Compound & Space group & Method & Remark & Result \\
\hline
monoclinic RaZrAs$_2$O$_8$ & No. 12 & r2SCAN & - & density of states effective mass for electrons 2.1 m0; N$_c$ at 300 K 7.5e+19 cm⁻³; energy separation to the next conduction band 0.76 eV; effective mass of a hole (m*$_h$) 3.7 m0; hole density-of-states effective mass 7.0 m0; effective density of states in the valence band at 300 K 4.6e+20 cm⁻³ \\
monoclinic ReTl$_2$KBr$_8$ & No. 10 & HSE06 & - & calculated bandgap energy 0.00 eV \\
orthorhombic SnMnRb$_2$Te$_4$ & No. 70 & r2SCAN+rVV10 & - & mean atomic volume 38.8 Å3/atom \\
tetragonal Pt$_4$ScSr$_2$Ge$_3$ & No. 115 & r2SCAN & - & scandium 3d occupation number per atom 1.8; mean energy of the filled scandium 3d states measured from the Fermi level -2.65 eV; platinum 5d occupation number per atom 9.1; mean energy of the filled platinum 5d states measured from the Fermi level -3.71 eV; germanium 4s occupation number per atom 1.5; mean energy of the filled germanium 4s states measured from the Fermi level -9.13 eV \\
CaPd3P2 & C2/m & r2SCAN & - & Ca-site V$_{zz}$ -1.23 ×10²¹ V/m²; η of the EFG at Ca 0.22; abs(C$_Q$) for Ca 1.21 MHz; maximum calcium nuclear quadrupole resonance (NQR) frequency 0.259 MHz \\
tetragonal In$_3$ZnY$_4$ & No. 123 & r2SCAN & metallic, and in good metals electrons carry most of the heat & B/G 1.83; longitudinal elastic wave velocity (v$_l$) 4.20 km s⁻¹; S-wave velocity V$_S$ 2.36 km s⁻¹; Debye velocity 2.63 km s⁻¹; characteristic Debye temperature Θ 266 K; amorphous limit of the lattice thermal conductivity 0.57 W/(m·K) \\
orthorhombic SnRuHf & No. 62 & r2SCAN & - & plasma frequency ω$_p$ 1.18 eV; √⟨v_F²⟩ 2.41 ×10⁵ m/s; ρλ 96.7 ×10⁻¹⁶ Ω m²; ω$_p$,min 1.01 eV; largest principal plasma frequency 1.29 eV; figure of merit ρλ along the optimal transport axis 87.1 ×10⁻¹⁶ Ω m² \\
tetragonal ZnAg$_4$Y$_5$ & No. 123 & r2SCAN & - & mean atomic volume 23.6 Å3/atom \\
ScZr2NiAu2Al3 & Amm2 & r2SCAN & - & gold 5d occupation number per atom 9.5; mean energy of the filled gold 5d states measured from the Fermi level -5.62 eV; aluminum 3p occupation number per atom 2.5; mean energy of the filled aluminum 3p states measured from the Fermi level -3.12 eV \\
monoclinic C$_3$H$_5$KO$_4$ & No. 14 & r2SCAN+rVV10 & - & mean Bader basin volume V$_{Bader}$ of K 19.5 Å³; mean Bader basin volume V$_{Bader}$ of H 4.4 Å³; mean Bader basin volume V$_{Bader}$ of C 6.0 Å³; mean Bader basin volume V$_{Bader}$ of O 16.0 Å³ \\
triclinic NiCr$_2$Ti$_3$P$_6$O$_{24}$ & No. 1 & r2SCAN+U & - & electron effective mass at 19° from [1$\bar{1}$$\bar{1}$] 14 m0; electron effective mass at 26° from [111] 37 m0 \\
tetragonal WRb$_2$I$_2$Cl$_4$ & No. 139 & r2SCAN+U+rVV10 & - & closest W–Cl contact distance 2.38 angstrom; closest W–I contact distance 2.80 angstrom; closest Rb–I contact distance 3.69 angstrom \\
monoclinic C$_{10}$H$_{12}$Cu$_2$N$_{10}$O$_2$ & No. 14 & r2SCAN+rVV10 & - & separation of the two highest valence bands in the VBM spin channel 0.00 eV \\
monoclinic Rb$_2$Na$_2$CmO$_4$ & No. 12 & r2SCAN & - & mean atomic volume 18.5 Å3/atom \\
cubic PdSbAs & No. 198 & r2SCAN & - & density of states at the Fermi level with spin-orbit coupling 0.24 per eV per atom \\
orthorhombic Ni$_3$Cs$_2$Se$_4$ & No. 69 & r2SCAN+rVV10 & - & mean net atomic charge of Cs from Bader analysis 0.77 e; mean net atomic charge of Ni from Bader analysis 0.34 e; mean net atomic charge of Se from Bader analysis -0.64 e \\